Simulation summary

AlNi₃Mn₂ in P3̄m1 by r2SCAN -> magnetic moment 1.60 μB per atom
Zr2CuGa2 in P4/mbm by r2SCAN -> mean interband ε2 from 800 to 2500 nm 30
AlMgSc₃ in Cmcm by r2SCAN -> nearest neighbours (Sc–Al) 2.99 Å, nearest neighbours (Sc–Mg) 3.01 Å
Zn₂Au₅Cu₂ in C2/m by r2SCAN -> states at the Fermi level 0.28 per eV per atom
C₁₆H₂₀Fe₄MoN₄O₂₀ in I4̄2m by r2SCAN+rVV10 -> formation energy -0.81 eV per atom
BaRuIrGe2 in I-4m2, 99Ru Mössbauer spectrum by r2SCAN -> isomer shift against Ru metal (Ru) -0.54 mm/s, quadrupole coupling (Ru) 0.20 mm/s, field gradient Vzz (Ru) 2.58 ×10²¹ V/m², field gradient's asymmetry (Ru) 0.00
Ba4AgBi in C2/c by r2SCAN -> field gradient Vzz (Ag) 11.0 ×10²¹ V/m², field gradient's asymmetry (Ag) 0.21, field gradient Vzz (Bi) -5.82 ×10²¹ V/m², field gradient's asymmetry (Bi) 0.76, quadrupole coupling size (Bi) 59.4 MHz, highest NQR line (Bi) 9.42 MHz
Rh₄BaSb₁₂ in Im3̄ by r2SCAN+rVV10 -> electrons per atom (filled shells, Ba 5p) 6.0, band centre from the Fermi level (filled shells, Ba 5p) -14.74 eV, electrons per atom (filled shells, Rh 4d) 8.4, band centre from the Fermi level (filled shells, Rh 4d) -3.50 eV, electrons per atom (filled shells, Sb 5s) 1.7, band centre from the Fermi level (filled shells, Sb 5s) -10.11 eV